Relaxed structures from a DFT study of these cases:
- an O vacancy with added 2 H near the interface of amorphous Al2O3 on SnO(001)
- an O vacancy near the interface of amorphous Al2O3 on SnO(001)

They can include metastable forms and reference structures, such as a clean host or a free molecule. Learned potentials proposed many of the starting structures, and made any amorphous part.

A periodic cell (Al50H2O122Sn48, charge +2), relaxed in r2SCAN+rVV10:
222
Lattice="10.7281 0 0 0 10.7281 0 0 0 28.4067" pbc="T T T"
Sn 4.533 4.67 1.65
Sn 9.967 4.792 1.635
Sn 7.154 7.437 1.632
Sn 7.108 2.021 1.657
Sn 1.772 2.078 1.71
Sn 9.716 10.178 1.66
Sn 1.821 7.495 1.87
Sn 4.302 10.044 1.881
O 8.566 3.428 2.68
O 5.678 0.639 2.825
O 0.328 0.796 2.833
O 5.912 6.007 2.79
O 3.222 6.078 2.787
O 8.598 6.115 2.76
O 5.718 8.684 2.836
O 0.354 8.856 2.825
O 8.35 0.768 2.931
O 5.88 3.32 2.899
O 3.2 3.386 2.89
O 0.509 3.477 2.912
O 0.561 6.169 2.911
O 8.408 8.801 2.854
O 2.99 0.711 2.969
O 3.035 8.732 3.144
Sn 7.259 4.719 3.914
Sn 4.466 2.045 4.038
Sn 9.785 2.129 3.972
Sn 1.873 4.744 4.021
Sn 4.534 7.312 4.035
Sn 9.799 7.467 3.975
Sn 7.072 10.091 4.006
Sn 1.616 10.168 4.085
Sn 1.8 1.992 6.49
Sn 7.161 1.981 6.482
Sn 4.569 4.635 6.484
Sn 9.932 4.69 6.474
Sn 7.188 7.349 6.479
Sn 1.822 7.354 6.484
Sn 4.415 10.003 6.49
Sn 9.773 10.052 6.486
O 5.757 0.61 7.605
O 0.396 0.662 7.618
O 3.211 3.302 7.629
O 8.578 3.34 7.589
O 3.228 5.983 7.6
O 8.591 6.023 7.618
O 0.406 8.71 7.598
O 5.778 8.662 7.621
O 3.073 0.622 7.668
O 8.435 0.662 7.695
O 0.523 3.345 7.68
O 5.894 3.296 7.707
O 0.552 6.028 7.681
O 5.913 5.979 7.655
O 3.1 8.662 7.712
O 8.462 8.7 7.685
Sn 4.487 1.949 8.778
Sn 9.847 1.997 8.764
Sn 1.889 4.662 8.768
Sn 7.258 4.658 8.765
Sn 4.51 7.311 8.767
Sn 9.871 7.359 8.77
Sn 1.734 10.022 8.771
Sn 7.098 10.021 8.777
Sn 1.84 1.857 11.218
Sn 9.953 4.528 11.194
Sn 4.654 4.558 11.233
Sn 1.916 7.264 11.192
Sn 7.154 7.296 11.23
Sn 9.788 10.024 11.223
Sn 7.185 1.914 11.289
Sn 4.453 9.949 11.28
O 3.278 3.195 12.327
O 3.281 5.892 12.343
O 8.629 5.94 12.312
O 0.427 8.61 12.313
O 0.417 0.557 12.379
O 5.778 0.568 12.428
O 0.582 3.232 12.412
O 8.622 3.259 12.394
O 0.606 5.927 12.385
O 5.805 8.622 12.435
O 3.09 0.536 12.475
O 8.45 0.567 12.481
O 5.934 3.251 12.533
O 5.954 5.939 12.451
O 3.12 8.569 12.485
O 8.49 8.608 12.483
Sn 9.903 7.261 13.281
Sn 1.972 4.53 13.431
Sn 4.502 1.894 13.597
Sn 9.897 1.922 13.589
Sn 7.301 4.598 13.585
Sn 4.529 7.238 13.575
Sn 1.747 9.938 13.552
Sn 7.121 9.969 13.602
O 10.471 4.691 15.445
Al 10.354 6.632 15.795
O 1.495 6.41 15.986
Al 1.383 4.643 16.271
O 0.011 8.259 16.678
O 2.55 3.525 16.836
O 8.914 6.075 16.835
Al 9.523 4.4 16.902
Al 1.786 7.865 16.925
O 0.55 1.464 17.26
O 8.598 2.976 17.299
O 8.851 0.026 17.387
H 4.399 1.279 17.359
H 4.461 6.54 17.514
Al 3.724 9.508 17.516
O 3.612 0.766 17.63
Al 2.049 2.139 17.671
Al 9.785 9.276 17.748
Al 9.656 1.554 17.802
O 5.791 3.897 17.847
O 0.281 4.693 17.879
O 5.539 9.361 17.942
O 8.208 8.487 17.995
Al 7.292 10.213 18.206
Al 8.338 6.78 18.327
Al 7.117 2.892 18.382
O 4.273 6.95 18.373
O 1.721 7.086 18.609
O 6.645 1.197 18.662
O 6.699 6.506 18.826
Al 5.715 7.946 19.021
O 2.866 9.621 19.14
Al 5.944 4.927 19.222
O 10.717 9.299 19.245
Al 0.491 5.811 19.275
Al 3.325 0.534 19.539
O 9.378 1.756 19.472
O 2.337 1.995 19.472
O 9.43 6.123 19.543
Al 3.217 6.126 19.647
O 7.283 3.97 19.863
O 7.442 9.987 19.949
O 1.955 4.897 19.993
Al 1.635 8.427 19.952
O 4.608 5.215 20.367
Al 6.521 0.741 20.496
O 4.624 0.589 20.646
Al 2.113 3.274 20.746
O 5.711 8.295 20.734
O 0.574 7.011 20.775
O 3.064 7.447 20.84
Al 10.217 9.62 20.928
Al 9.921 2.063 21.027
O 6.275 2.274 21.427
Al 9.362 6.515 21.354
O 9.018 8.354 21.418
O 1.253 9.482 21.359
O 0.609 2.977 21.519
Al 7.283 9.016 21.535
O 3.611 3.141 21.691
Al 7.282 3.813 21.68
O 10.032 0.439 21.782
O 7.79 5.737 21.883
Al 4.438 7.904 21.901
Al 4.669 1.777 22.002
O 8.855 3.091 21.979
O 6.901 10.676 22.14
Al 4.322 4.806 22.225
Al 1.308 6.272 22.233
O 10.461 5.463 22.435
O 4.919 6.456 22.722
O 2.58 5.185 22.859
O 3.754 9.18 22.932
Al 1.969 9.279 22.929
O 5.971 4.282 23.017
Al 10.065 3.812 23.087
O 6.888 8.199 23.079
Al 6.675 6.32 23.152
O 1.443 7.638 23.366
Al 10.492 0.583 23.531
O 4.361 1.024 23.548
Al 7.383 0.581 23.671
O 1.302 10.548 23.892
O 10.551 2.268 23.962
O 8.963 10.661 24.136
O 7.247 2.241 24.164
Al 4.62 9.917 24.358
O 9.045 4.326 24.454
O 3.96 3.593 24.618
Al 2.617 4.735 24.65
Al 5.817 3.3 24.726
O 6.382 10.338 24.822
O 7.101 6.571 24.851
Al 6.896 8.393 24.907
Al 3.699 1.744 25.116
Al 1.413 7.32 25.099
O 1.018 4.249 25.205
O 5.08 8.332 25.201
O 2.876 6.326 25.45
Al 8.314 2.916 25.547
O 10.62 6.638 25.575
O 3.567 10.557 25.639
O 2.074 1.787 25.739
Al 0.459 2.476 25.658
Al 10.02 4.961 25.81
O 5.254 1.967 25.907
O 1.4 8.848 25.854
Al 9.087 10.542 25.942
Al 1.65 10.677 25.883
O 10.666 0.562 26.041
O 6.908 3.972 25.968
O 8.43 8.813 26.022
Al 4.288 7.166 26.317
Al 6.285 0.671 26.442
O 7.988 1.135 26.414
Al 7.012 5.667 26.378
O 9.82 3.252 26.529
Al 9.519 7.507 26.743
O 8.698 5.923 26.917
O 5.513 6.202 27.018
O 3.39 8.194 27.439
Al 3.858 9.941 27.45
O 5.526 10.387 27.569
Al 1.558 8.646 27.685
O 2.102 10.367 27.714
O 10.607 8.157 27.917

A periodic cell (Al50H2O122Sn48, charge +2), relaxed in r2SCAN+rVV10:
222
Lattice="10.7281 0 0 0 10.7281 0 0 0 28.4067" pbc="T T T"
Sn 9.949 4.77 1.644
Sn 7.152 7.425 1.637
Sn 7.082 2.015 1.662
Sn 1.744 2.067 1.714
Sn 4.507 4.662 1.662
Sn 9.711 10.158 1.659
Sn 1.822 7.47 1.874
Sn 4.298 10.042 1.887
O 8.534 3.412 2.69
O 5.66 0.636 2.842
O 0.308 0.775 2.839
O 5.902 6.005 2.788
O 3.215 6.063 2.821
O 8.588 6.1 2.771
O 5.72 8.681 2.828
O 0.356 8.834 2.822
O 8.331 0.75 2.919
O 5.848 3.317 2.908
O 3.165 3.372 2.895
O 0.478 3.456 2.927
O 0.552 6.147 2.912
O 8.41 8.786 2.858
O 2.972 0.698 2.961
O 3.044 8.728 3.136
Sn 7.237 4.71 3.922
Sn 4.439 2.038 4.045
Sn 9.759 2.107 3.977
Sn 1.849 4.725 4.035
Sn 4.533 7.311 4.04
Sn 9.796 7.451 3.978
Sn 7.066 10.079 4.007
Sn 1.606 10.151 4.082
Sn 1.765 1.979 6.485
Sn 7.126 1.971 6.476
Sn 4.538 4.631 6.478
Sn 9.901 4.674 6.468
Sn 1.799 7.342 6.477
Sn 7.166 7.339 6.472
Sn 4.386 10 6.483
Sn 9.745 10.036 6.478
O 0.361 0.645 7.613
O 5.722 0.607 7.602
O 3.175 3.296 7.615
O 8.54 3.325 7.582
O 3.202 5.977 7.602
O 5.888 5.976 7.647
O 8.566 6.008 7.614
O 0.383 8.692 7.586
O 5.754 8.657 7.604
O 3.037 0.615 7.664
O 8.4 0.647 7.682
O 0.486 3.328 7.677
O 5.857 3.292 7.696
O 0.527 6.013 7.667
O 3.075 8.657 7.702
O 8.438 8.688 7.682
Sn 4.451 1.946 8.771
Sn 9.81 1.981 8.758
Sn 7.225 4.647 8.757
Sn 1.857 4.65 8.762
Sn 4.485 7.31 8.759
Sn 9.847 7.345 8.762
Sn 1.703 10.009 8.764
Sn 7.067 10.011 8.769
Sn 1.79 1.841 11.214
Sn 9.913 4.508 11.18
Sn 4.611 4.558 11.21
Sn 1.87 7.254 11.176
Sn 7.116 7.285 11.202
Sn 9.743 10.01 11.223
Sn 7.141 1.907 11.277
Sn 4.392 9.957 11.259
O 3.235 3.191 12.295
O 3.243 5.891 12.329
O 8.591 5.923 12.289
O 0.378 8.59 12.301
O 0.363 0.538 12.382
O 5.723 0.567 12.418
O 0.536 3.212 12.403
O 8.579 3.24 12.379
O 0.563 5.909 12.367
O 5.917 5.942 12.427
O 5.762 8.628 12.382
O 3.036 0.534 12.483
O 8.387 0.543 12.484
O 5.891 3.254 12.503
O 3.073 8.572 12.457
O 8.437 8.591 12.485
Sn 9.857 7.239 13.267
Sn 1.933 4.517 13.413
Sn 4.454 1.905 13.587
Sn 9.85 1.915 13.592
Sn 7.256 4.593 13.567
Sn 4.489 7.24 13.55
Sn 1.703 9.92 13.552
Sn 7.054 9.951 13.559
O 10.436 4.664 15.465
Al 10.314 6.614 15.779
O 1.443 6.404 15.906
Al 1.375 4.658 16.246
H 5.704 9.52 16.239
O 0.019 8.245 16.67
O 2.598 3.628 16.815
O 8.897 6.07 16.844
Al 1.791 7.836 16.835
Al 9.549 4.41 16.963
O 0.568 1.612 17.189
O 5.61 9.622 17.205
O 8.894 0.053 17.334
H 4.333 1.476 17.28
O 8.643 2.996 17.428
O 3.55 1.016 17.617
Al 2.096 2.23 17.635
Al 3.832 8.954 17.681
Al 9.841 9.309 17.724
Al 9.716 1.565 17.825
O 5.851 3.913 17.896
O 0.328 4.747 17.884
O 8.274 8.525 17.966
Al 7.282 10.213 18.011
Al 8.376 6.816 18.332
Al 7.145 2.898 18.456
O 1.822 7.118 18.604
O 6.799 1.172 18.726
O 4.402 7.553 18.7
O 6.786 6.557 18.973
O 2.881 9.661 19.1
O 0.029 9.363 19.231
Al 5.998 4.973 19.254
Al 0.556 5.859 19.273
Al 3.29 0.609 19.395
O 9.534 1.565 19.52
O 2.27 2.066 19.477
O 9.472 6.114 19.522
Al 5.92 8.003 19.459
Al 3.322 6.323 19.636
O 6.673 9.635 19.588
O 7.272 3.948 19.944
Al 1.642 8.503 19.926
O 2.02 5.018 20.046
Al 6.379 0.603 20.427
O 4.662 5.345 20.372
O 4.533 0.6 20.602
Al 2.132 3.353 20.729
O 0.555 7.114 20.728
Al 10.28 9.67 20.934
O 2.992 7.403 21.049
Al 10.003 2.035 21.061
O 5.794 8.101 21.18
Al 9.418 6.515 21.329
O 9.011 8.407 21.297
O 6.281 2.132 21.447
O 1.305 9.533 21.358
O 0.649 3.026 21.554
O 3.655 3.19 21.644
Al 7.29 3.686 21.719
Al 7.339 8.853 21.763
O 10.092 0.437 21.858
O 7.858 5.786 21.936
O 7.13 10.588 21.949
Al 4.624 1.774 21.972
O 8.908 3.075 21.964
Al 1.429 6.337 22.118
Al 4.373 7.775 22.132
Al 4.364 4.801 22.255
O 10.561 5.493 22.369
O 2.627 5.209 22.858
Al 1.984 9.294 22.942
Al 10.143 3.843 23.039
O 6.024 4.208 22.988
O 4.971 6.378 22.953
O 3.763 9.144 23.05
Al 6.781 6.283 23.26
O 7.14 8.154 23.313
O 1.44 7.652 23.356
O 4.348 1.021 23.524
Al 7.422 0.546 23.576
Al 10.518 0.577 23.611
O 1.345 10.557 23.92
O 10.562 2.279 23.969
O 7.293 2.203 24.114
O 8.972 10.622 24.143
O 9.086 4.343 24.407
Al 4.643 9.895 24.431
O 3.988 3.601 24.588
Al 2.65 4.76 24.631
Al 5.852 3.269 24.696
O 6.396 10.353 24.764
O 7.097 6.51 24.981
Al 3.709 1.75 25.094
Al 1.409 7.32 25.086
Al 6.944 8.344 25.064
O 1.049 4.267 25.187
O 5.131 8.329 25.296
Al 8.366 2.897 25.488
O 2.888 6.343 25.459
Al 0.499 2.509 25.641
O 10.616 6.648 25.59
O 3.585 10.569 25.668
O 2.095 1.795 25.751
Al 10.029 4.966 25.791
O 5.271 1.964 25.872
O 6.951 3.925 25.945
O 1.421 8.839 25.868
Al 1.673 10.674 25.896
O 10.681 0.552 26.003
Al 9.096 10.535 25.952
O 8.445 8.81 26.117
Al 6.313 0.683 26.409
O 8.013 1.14 26.402
Al 4.304 7.134 26.368
O 9.845 3.258 26.502
Al 7.014 5.592 26.475
Al 9.539 7.479 26.802
O 8.72 5.889 26.967
O 5.497 6.133 27.09
O 3.416 8.193 27.469
Al 3.887 9.946 27.477
O 5.564 10.386 27.535
Al 1.587 8.635 27.69
O 2.117 10.361 27.727
O 10.646 8.129 27.955

A periodic cell (Al50H2O122Sn48, charge +2), relaxed in r2SCAN+rVV10:
222
Lattice="10.7281 0 0 0 10.7281 0 0 0 28.4067" pbc="T T T"
Sn 7.08 2.097 1.611
Sn 4.486 4.759 1.622
Sn 9.943 4.864 1.605
Sn 7.111 7.518 1.593
Sn 9.704 10.23 1.621
Sn 1.751 2.142 1.682
Sn 1.792 7.558 1.884
Sn 4.274 10.117 1.857
O 8.535 3.501 2.649
O 8.558 6.187 2.723
O 5.656 0.724 2.796
O 0.306 0.857 2.8
O 3.183 6.149 2.805
O 5.867 6.093 2.765
O 5.694 8.766 2.829
O 0.325 8.919 2.825
O 8.38 8.875 2.821
O 8.33 0.839 2.879
O 5.849 3.406 2.853
O 0.483 3.537 2.885
O 3.165 3.46 2.87
O 0.518 6.231 2.911
O 2.968 0.79 2.958
O 3.004 8.808 3.147
Sn 9.755 2.194 3.928
Sn 7.224 4.797 3.871
Sn 9.749 7.536 3.948
Sn 4.446 2.127 4.003
Sn 1.835 4.803 4.007
Sn 4.508 7.396 4.023
Sn 7.051 10.174 3.966
Sn 1.588 10.247 4.066
Sn 1.779 2.1 6.444
Sn 7.138 2.086 6.429
Sn 4.518 4.752 6.434
Sn 9.882 4.788 6.424
Sn 1.747 7.462 6.435
Sn 7.118 7.454 6.431
Sn 4.376 10.123 6.443
Sn 9.733 10.149 6.435
O 3.154 6.102 7.548
O 3.054 0.743 7.642
O 5.736 0.726 7.561
O 0.374 0.763 7.565
O 0.494 3.447 7.634
O 3.181 3.423 7.598
O 5.866 3.411 7.643
O 8.548 3.438 7.559
O 0.478 6.133 7.644
O 5.837 6.097 7.631
O 8.519 6.12 7.56
O 0.342 8.811 7.579
O 3.032 8.783 7.647
O 5.713 8.779 7.591
O 8.397 8.801 7.631
O 8.415 0.761 7.653
Sn 4.468 2.072 8.729
Sn 9.823 2.096 8.713
Sn 1.839 4.777 8.718
Sn 7.206 4.766 8.713
Sn 4.429 7.433 8.715
Sn 9.794 7.46 8.72
Sn 1.692 10.136 8.723
Sn 7.058 10.132 8.727
Sn 9.901 4.636 11.103
Sn 1.8 7.419 11.14
Sn 7.02 7.439 11.125
Sn 1.845 2 11.163
Sn 7.175 2.037 11.227
Sn 4.582 4.715 11.153
Sn 4.397 10.128 11.22
Sn 9.756 10.152 11.179
O 8.503 6.046 12.153
O 3.165 6.065 12.248
O 0.421 0.69 12.313
O 0.565 3.361 12.334
O 3.259 3.369 12.283
O 5.781 0.721 12.371
O 5.931 3.417 12.42
O 8.618 3.374 12.356
O 0.465 6.062 12.35
O 5.841 6.098 12.401
O 0.301 8.743 12.372
O 3.005 8.746 12.393
O 8.361 8.71 12.376
O 5.693 8.778 12.372
O 3.088 0.705 12.459
O 8.462 0.685 12.456
Sn 9.735 7.359 13.184
Sn 1.912 4.68 13.366
Sn 9.896 2.045 13.517
Sn 7.242 4.752 13.476
Sn 4.425 7.406 13.496
Sn 1.717 10.101 13.521
Sn 7.063 10.095 13.542
Sn 4.501 2.069 13.565
O 10.512 4.921 15.544
Al 9.721 6.542 15.709
O 2.309 6.272 16.23
Al 1.416 4.688 16.328
H 3.272 6.181 16.352
O 2.432 3.366 16.575
O 10.655 7.755 16.641
O 8.634 5.808 16.938
Al 9.598 4.321 17.029
Al 1.731 7.75 17.08
O 8.851 2.776 17.317
O 0.959 0.945 17.354
O 9.112 10.556 17.385
Al 2.109 10.187 17.54
O 3.51 0.621 17.596
Al 2.397 2.056 17.624
H 5.25 9.883 17.621
Al 9.892 8.979 17.73
Al 9.967 1.331 17.794
O 5.926 3.74 17.767
O 0.379 4.673 17.898
O 5.95 9.336 18.01
O 8.314 8.316 18.052
Al 7.605 10.104 18.349
Al 7.254 2.785 18.358
O 4.128 7.019 18.355
Al 8.271 6.619 18.471
O 1.619 7.049 18.71
O 6.971 1.087 18.756
O 6.622 6.436 18.886
Al 5.528 7.823 18.955
Al 5.926 4.808 19.138
O 10.689 9.142 19.266
O 2.559 9.763 19.281
Al 3.508 0.515 19.433
O 9.91 1.678 19.432
O 2.583 2.078 19.425
Al 0.519 5.736 19.374
O 9.446 5.96 19.593
Al 3.261 6.156 19.617
O 7.322 3.895 19.824
O 2.008 4.87 20.034
Al 1.563 8.383 20.068
O 7.866 9.981 20.104
O 4.618 5.127 20.311
O 4.793 0.53 20.571
Al 6.695 0.667 20.556
O 5.729 8.329 20.672
Al 2.242 3.235 20.755
O 0.542 6.898 20.857
O 3.021 7.409 20.911
Al 10.042 9.576 20.908
Al 10.106 2.004 21.06
Al 9.434 6.407 21.432
O 6.414 2.19 21.474
O 9.01 8.198 21.49
O 1.056 9.355 21.473
O 0.793 2.865 21.612
Al 7.301 8.89 21.568
O 3.74 3.063 21.701
Al 7.377 3.761 21.662
O 9.969 0.393 21.816
O 8.983 3.066 21.912
O 7.848 5.631 21.915
Al 4.468 7.876 21.873
Al 4.774 1.679 21.982
Al 4.386 4.74 22.181
O 6.863 10.543 22.181
Al 1.382 6.176 22.259
O 10.536 5.359 22.519
O 4.965 6.398 22.639
O 2.659 5.088 22.868
O 3.741 9.116 22.926
O 6.019 4.228 23.03
Al 1.936 9.175 22.951
Al 10.126 3.725 23.144
O 6.87 8.092 23.097
Al 6.688 6.203 23.158
O 1.493 7.52 23.42
Al 10.485 0.47 23.537
O 4.411 0.938 23.534
Al 7.398 0.471 23.691
O 1.301 10.456 23.931
O 10.514 2.148 24
O 7.282 2.14 24.171
O 8.97 10.533 24.164
Al 4.632 9.827 24.342
O 9.054 4.231 24.478
O 3.992 3.49 24.646
Al 2.651 4.628 24.644
Al 5.845 3.203 24.727
O 6.394 10.231 24.844
O 7.101 6.469 24.863
Al 6.893 8.288 24.922
Al 3.723 1.655 25.103
Al 1.443 7.209 25.141
O 1.026 4.143 25.161
O 5.074 8.235 25.211
O 2.899 6.204 25.493
Al 8.338 2.815 25.559
O 10.652 6.535 25.641
O 3.582 10.466 25.627
O 2.092 1.695 25.731
Al 0.473 2.371 25.669
Al 10.034 4.866 25.827
O 5.278 1.859 25.907
O 1.413 8.748 25.878
Al 1.658 10.587 25.872
O 6.925 3.869 25.985
O 8.432 8.709 26.047
Al 9.103 10.437 25.967
O 10.678 0.466 26.082
Al 4.302 7.07 26.342
Al 6.3 0.565 26.448
O 8.004 1.034 26.436
Al 7.024 5.567 26.388
O 9.847 3.165 26.554
Al 9.527 7.416 26.77
O 8.702 5.833 26.94
O 5.541 6.125 27.053
Al 3.867 9.856 27.418
O 3.403 8.109 27.463
O 5.535 10.291 27.586
Al 1.557 8.585 27.699
O 2.121 10.297 27.709
O 10.597 8.106 27.945

A periodic cell (Al50H2O122Sn48, charge +2), relaxed in r2SCAN+rVV10:
222
Lattice="10.7281 0 0 0 10.7281 0 0 0 28.4067" pbc="T T T"
Sn 7.09 2.095 1.619
Sn 4.501 4.751 1.626
Sn 9.955 4.87 1.612
Sn 7.123 7.515 1.598
Sn 9.707 10.241 1.628
Sn 1.758 2.149 1.687
Sn 1.796 7.564 1.88
Sn 4.279 10.116 1.862
O 8.548 3.503 2.646
O 8.571 6.19 2.728
O 5.661 0.716 2.798
O 0.312 0.867 2.806
O 5.881 6.085 2.767
O 3.194 6.151 2.789
O 5.696 8.76 2.822
O 0.33 8.928 2.823
O 8.384 8.877 2.822
O 8.335 0.842 2.893
O 5.862 3.397 2.862
O 0.494 3.547 2.889
O 3.179 3.46 2.874
O 0.53 6.24 2.915
O 2.974 0.788 2.955
O 3.011 8.809 3.141
Sn 9.764 2.202 3.937
Sn 7.237 4.794 3.878
Sn 4.454 2.123 4.01
Sn 1.849 4.81 4.009
Sn 4.515 7.39 4.02
Sn 9.759 7.543 3.954
Sn 7.055 10.17 3.973
Sn 1.593 10.25 4.069
Sn 7.144 2.073 6.442
Sn 4.537 4.732 6.445
Sn 9.901 4.795 6.434
Sn 7.138 7.442 6.44
Sn 1.768 7.461 6.447
Sn 9.74 10.157 6.449
Sn 1.784 2.097 6.454
Sn 4.382 10.101 6.453
O 3.179 6.087 7.548
O 3.054 0.727 7.639
O 5.738 0.702 7.566
O 0.375 0.773 7.579
O 3.193 3.406 7.605
O 8.56 3.438 7.55
O 0.507 3.456 7.64
O 5.864 6.072 7.633
O 8.544 6.121 7.576
O 0.357 8.82 7.577
O 5.727 8.754 7.593
O 8.411 8.8 7.635
O 8.416 0.761 7.674
O 5.878 3.387 7.661
O 0.502 6.141 7.656
O 3.047 8.767 7.671
Sn 4.472 2.048 8.739
Sn 9.828 2.105 8.725
Sn 1.858 4.773 8.728
Sn 7.226 4.752 8.723
Sn 4.453 7.41 8.726
Sn 9.815 7.467 8.731
Sn 1.699 10.132 8.736
Sn 7.064 10.117 8.739
Sn 9.92 4.653 11.125
Sn 1.831 7.408 11.143
Sn 1.835 1.984 11.179
Sn 7.175 2.009 11.242
Sn 4.613 4.663 11.152
Sn 7.069 7.411 11.161
Sn 4.401 10.079 11.237
Sn 9.757 10.167 11.211
O 3.212 6.027 12.214
O 8.554 6.054 12.228
O 3.27 3.324 12.281
O 0.572 3.385 12.344
O 8.617 3.376 12.33
O 0.406 0.71 12.357
O 5.769 0.666 12.376
O 5.934 3.361 12.448
O 5.882 6.042 12.401
O 0.519 6.091 12.368
O 3.031 8.697 12.434
O 5.715 8.721 12.394
O 8.392 8.716 12.415
O 0.328 8.767 12.354
O 3.075 0.661 12.45
O 8.444 0.688 12.497
Sn 9.794 7.381 13.221
Sn 1.947 4.668 13.371
Sn 9.887 2.07 13.545
Sn 7.258 4.708 13.506
Sn 4.45 7.343 13.486
Sn 1.72 10.083 13.546
Sn 4.495 2.024 13.572
Sn 7.062 10.075 13.567
O 10.593 4.982 15.555
Al 9.937 6.676 15.775
H 3.242 6.112 15.982
O 2.319 6.181 16.275
Al 1.452 4.586 16.388
O 2.446 3.24 16.558
O 0.114 7.975 16.68
O 8.742 5.934 16.899
Al 9.582 4.371 16.969
Al 1.951 7.752 17.086
O 0.566 1.238 17.247
O 8.687 2.914 17.291
O 8.901 10.624 17.366
Al 2.151 1.835 17.479
Al 3.82 9.485 17.454
O 3.463 0.512 17.587
Al 9.875 9.158 17.731
Al 9.694 1.438 17.797
O 5.851 3.853 17.798
O 0.359 4.643 17.911
O 5.6 9.291 17.947
O 8.315 8.364 17.962
Al 7.334 10.104 18.207
Al 7.147 2.833 18.358
Al 8.306 6.688 18.429
O 4.169 6.993 18.477
O 6.756 1.125 18.673
O 1.639 7.06 18.715
O 6.691 6.475 18.955
Al 5.583 7.826 19.014
Al 5.917 4.874 19.187
O 2.443 2.021 19.334
Al 0.506 5.725 19.35
O 0.024 9.224 19.262
Al 3.497 0.633 19.367
O 3.043 9.543 19.45
O 9.408 1.657 19.464
O 9.44 5.988 19.574
Al 3.277 6.111 19.687
O 7.273 3.911 19.849
O 1.993 4.871 20.031
O 7.497 9.883 19.953
Al 1.521 8.291 20.081
H 3.722 9.25 20.088
O 4.629 5.132 20.405
Al 6.606 0.681 20.483
O 4.704 0.55 20.583
Al 2.17 3.197 20.666
O 5.585 8.304 20.742
O 0.505 6.914 20.851
Al 10.139 9.578 20.933
Al 9.96 2.014 21.006
O 2.964 7.322 21.016
O 6.337 2.193 21.449
O 0.679 2.865 21.438
Al 9.393 6.43 21.403
O 8.986 8.266 21.422
O 1.151 9.375 21.438
Al 7.238 8.924 21.524
O 3.641 3.044 21.675
Al 7.307 3.751 21.66
O 10 0.396 21.789
O 7.82 5.653 21.917
Al 4.713 1.691 21.981
O 8.896 3.049 21.965
Al 4.426 7.794 21.993
O 6.92 10.592 22.136
Al 4.332 4.697 22.241
Al 1.368 6.182 22.255
O 10.504 5.368 22.49
O 4.926 6.344 22.771
O 2.607 5.08 22.907
O 6 4.195 23.031
O 3.726 9.108 22.962
Al 1.933 9.186 22.978
Al 10.045 3.756 23.133
O 6.842 8.107 23.07
Al 6.683 6.213 23.174
O 1.444 7.538 23.416
Al 10.499 0.537 23.521
O 4.39 0.946 23.536
Al 7.4 0.511 23.664
O 1.295 10.487 23.916
O 10.583 2.22 23.965
O 8.982 10.604 24.148
O 7.277 2.163 24.189
Al 4.627 9.854 24.356
O 9.044 4.258 24.505
O 3.982 3.514 24.633
Al 5.838 3.22 24.73
Al 2.634 4.653 24.687
O 6.397 10.26 24.816
O 7.116 6.502 24.865
Al 6.894 8.32 24.905
Al 3.714 1.673 25.105
Al 1.421 7.233 25.143
O 5.08 8.265 25.211
O 1.033 4.182 25.271
O 2.89 6.247 25.493
Al 8.316 2.839 25.591
O 10.63 6.563 25.635
O 3.575 10.491 25.636
O 2.089 1.72 25.734
Al 0.472 2.409 25.678
O 5.269 1.88 25.904
Al 10.032 4.886 25.858
O 1.406 8.78 25.868
Al 1.652 10.617 25.878
O 6.905 3.9 25.993
O 8.433 8.746 26.021
Al 9.102 10.475 25.95
O 10.674 0.509 26.064
Al 4.295 7.107 26.342
Al 6.297 0.584 26.439
O 7.997 1.057 26.442
Al 7.017 5.599 26.393
O 9.826 3.174 26.564
Al 9.513 7.448 26.765
O 8.694 5.861 26.954
O 5.53 6.154 27.044
Al 3.859 9.887 27.439
O 3.394 8.141 27.461
O 5.535 10.305 27.57
Al 1.549 8.61 27.698
O 2.107 10.324 27.71
O 10.587 8.139 27.932
